Compound & Symmetry & Case & Method & Remark & Result \\
\hline
TeSe5 & C2, #5 & Br_Se defect, 4c site (0.11, 0.61, 0.34) & r2SCAN+rVV10 with HSE06 band edges & - & (1+/0) defect level above the top of the valence band 0.71 eV; (1+/0) defect level below the bottom of the conduction band 0.67 eV; (0/1-) defect level above the top of the valence band 0.85 eV; (0/1-) defect level below the bottom of the conduction band 0.53 eV \\
zinc-blende BAs & - & As_B-Be_B complex & HSE06 & - & (1+/0) defect level above the top of the valence band 1.22 eV; (1+/0) defect level below the bottom of the conduction band 0.61 eV; (0/1-) defect level above the top of the valence band 1.64 eV; (0/1-) defect level below the bottom of the conduction band 0.19 eV \\
magnesium mercury tin phosphide MgHgSn2P4 & I-4, #82 & Al_Mg defect & r2SCAN+rVV10 with HSE06 band edges & - & (1+/0) defect level above the top of the valence band 1.34 eV; (1+/0) defect level below the bottom of the conduction band 0.01 eV \\
Sn3GeO8 & Immm, #71 & Vac_Ge defect & r2SCAN with HSE06 band edges & further charges may be stable & (2+/1+) defect level above the top of the valence band 0.55 eV; (2+/1+) defect level below the bottom of the conduction band 2.33 eV; (1+/0) defect level above the top of the valence band 1.24 eV; (1+/0) defect level below the bottom of the conduction band 1.63 eV; (0/2-) defect level above the top of the valence band 1.90 eV; (0/2-) defect level below the bottom of the conduction band 0.97 eV \\
WS2 & P-6m2 & interstitial H & r2SCAN+rVV10 with HSE06 band edges & - & (1+/0) defect level above the top of the valence band 1.08 eV; (1+/0) defect level below the bottom of the conduction band 0.61 eV; (0/1-) defect level above the top of the valence band 1.44 eV; (0/1-) defect level below the bottom of the conduction band 0.24 eV \\
hafnon (HfSiO4) & - & Si_Hf-Si_Hf complex & HSE06 & Si_Hf–Si_Hf(+4) may not be converged & (4+/3+) defect level above the top of the valence band 0.03 eV; (4+/3+) defect level below the bottom of the conduction band 7.21 eV \\
hexagonal CdSe & - & Hf_Cd defect & HSE06 & further charges may be stable & (2+/1+) defect level above the top of the valence band 1.52 eV; (2+/1+) defect level below the bottom of the conduction band 0.07 eV; (1+/0) defect level above the top of the valence band 1.57 eV; (1+/0) defect level below the bottom of the conduction band 0.02 eV \\
SrGa2As2 & P2/m & Te on As's site, site 2n at 0.26 0.5 0.53 & DD-RSH-CAM & - & (1+/0) defect level above the top of the valence band 0.88 eV; (1+/0) defect level below the bottom of the conduction band 0.00 eV \\
Mg3TeO6 & R3 & Cl on O's site, site 9b at 0.05 0.37 0.28 & r2SCAN with HSE06 band edges & - & (1+/0) defect level above the top of the valence band 4.02 eV; (1+/0) defect level below the bottom of the conduction band 1.01 eV; (0/1-) defect level above the top of the valence band 4.24 eV; (0/1-) defect level below the bottom of the conduction band 0.79 eV \\
Ba3Si4P6 & P21/m & interstitial H & HSE06 & - & (1+/0) defect level above the top of the valence band 1.08 eV; (1+/0) defect level below the bottom of the conduction band 0.00 eV \\
Na3SbO3 & I-43m, #217 & Sb_Na defect & HSE06 & - & (2+/1+) defect level above the top of the valence band 1.16 eV; (2+/1+) defect level below the bottom of the conduction band 2.93 eV; (1+/0) defect level above the top of the valence band 2.06 eV; (1+/0) defect level below the bottom of the conduction band 2.03 eV; (0/1-) defect level above the top of the valence band 3.27 eV; (0/1-) defect level below the bottom of the conduction band 0.82 eV \\
4H-SiC & - & complex formed by Be incorporated on the Si sublattice and vanadium incorporated on the Si sublattice & HSE06 & at or just beyond a band edge in HSE06 & (2-/3-) defect level above the top of the valence band 3.18 eV; (2-/3-) defect level below the bottom of the conduction band -0.04 eV \\